First-principles data

the gas-phase dissociative ionization e⁻ + Sn(O)Me2 → SnMe2⁺ + O + 2 e⁻ by r2SCAN-D4//ωB97X-D3(BJ) (remark: not checked against measurements) -> 0 K thermochemical threshold energy 11.35 eV
gas-phase negative ion formation via e⁻ + WF4 → WF3 + F⁻ by ωB97M-V//ωB97X-D3(BJ) (remark: not checked against measurements; a ground state's spin is unsure) -> 0 K thermochemical threshold energy 2.17 eV
the gas-phase ion-pair formation e⁻ + RhCl2(NH2) → RhCl(NH2)⁺ + Cl⁻ + e⁻ by PBE0-D3(BJ)//ωB97X-D3(BJ) (remark: not checked against measurements; a ground state's spin is unsure) -> 0 K thermochemical threshold energy 7.95 eV
the gas-phase dissociative ionization e⁻ + HfCp(NH2)3 → HfCp(NH2)2⁺ + NH2 + 2 e⁻ by ωB97M-V//ωB97X-D3(BJ) (remark: not checked against measurements) -> 0 K thermochemical threshold energy 9.89 eV